Calculated properties

When the surface reaction CH₃CH₂I_ads → CH₃CHI_ads + H_ads on Mo(110) with 1.8 × 10¹⁴ cm⁻² of preadsorbed CH₂CHCHCH₂ (surface cell area 1.12 nm²) is calculated with optB88-vdW//rev-vdW-DF2 (remark: the same calculation in rev-vdW-DF2 missed its lab check on clean surfaces' barriers; the layer has a lower arrangement that the search missed; the clean surface's value is doubtful; only an estimate, as no saddle converged; a reactant or product has no intact minimum; further bonds break past the saddle), the transition-state destabilisation relative to the clean surface, both energies referenced to the gas (positive = less stable) is -0.09 eV.